Computed values

When AlB₂NP₂ (P3m1) is calculated with GGA-PBE, the density of states within about 0.2 eV of the Fermi level is 0.225 states/eV per atom.
We ran SCAN on fluorite-type Al₂Pt and found that its density of states within about 0.2 eV of the Fermi level is 0.370 states/eV per atom and its mean Fermi velocity is 10.51 10⁵ m/s.